Simulation summary

Ba6Bi2PS (P21/c) / r²SCAN+rVV10 / nearest neighbours (Ba–P) 3.10 Å / nearest neighbours (Ba–S) 3.11 Å / nearest neighbours (Ba–Bi) 3.54 Å
Ba8Au2Si (Cm) / r2SCAN / energy of formation -0.35 eV per atom